DFT results

Task: estimate the r2SCAN result for TiO₂-II (Pbcn) (uniaxial [010] strain of -1%).
Answer: hole effective mass mh* harmonically averaged over directions 2.162 m0, E(ε) − E(0) 0.838 meV atom⁻¹ and uniaxial normal stress (compression negative) -2.346 GPa
Experimentally, unstrained TiO2 (anatase, I41/amd) has a hole mass of 0.8 m_e.

Task: estimate the GLLB-SC result for Ca₆N₂PAs (P4/mmm).
Answer: hole effective mass mh* harmonically averaged over directions 0.330 m0